an M-phase (P21/c) HfO₂ (-101) film with 8 layers of metal ions and vacuum on both sides (with 3 HF taken up on each face per 35 Å² cell) was studied in one-shot HSE06 on r²SCAN+rVV10 orbitals and geometries (remark: not checked against measurements), where its γ_surf (mean of both faces, relative to the crystal and free HF at 0 K) equals -0.92 J m⁻², its E_rel w.r.t. monoclinic P21/c bulk and HF(g) at 0 K equals -249.0 meV per cation and its adsorption energy per HF relative to the bare film (negative if favorable) equals -1.727 eV.
Within r²SCAN+rVV10, a free-standing (112) slab of tetragonal (P42/nmc) Hf₀.₅Zr₀.₅O₂ with 3 cation layers (indexed on a 3.6 × 3.6 × 5.2 Å cell, Hf and Zr in alternate planes, bare, held to its symmetry) (remark: not checked against measurements; keeps its phase only while its symmetry is held) is found to have a γ_surf (mean of both faces) of 2.13 J m⁻², an E_rel (reference: bulk monoclinic P21/c) of 1717.9 meV per cation, an E − E_min (E_min: lowest energy found for this film) of 254 meV per cation and an absolute vacuum-level difference between the two surfaces of 0.00 eV.
an M-phase (P21/c) ZrO₂ (-101) film with 8 layers of metal ions and vacuum on both sides (with 1 × (O replaced by 2 Cl) on each face per 35 Å² cell) was studied in LDA on r²SCAN+rVV10 geometries (remark: not checked against measurements), where its γ_surf (mean of both faces, relative to the crystal and free HCl and H2O at 0 K) equals 0.58 J m⁻², its energy with respect to the bulk monoclinic (P21/c) phase and isolated HCl and H₂O molecules at 0 K equals 161.4 meV per cation, its oxygen-to-chlorine substitution energy of the bare film per O replaced by 2 Cl (reactant HCl, byproduct H₂O, negative if favorable) equals -2.058 eV and its absolute vacuum-level difference between the two surfaces equals 0.00 eV.
a free-standing (101) film of 6 cation layers cut from rutile (P42/mnm) TiO2 (bare) was studied in r²SCAN on r²SCAN+rVV10 geometries (remark: not checked against measurements), where its γ_surf (mean of both faces) equals 1.24 J m⁻² and its absolute vacuum-level difference between the two surfaces equals 0.01 eV.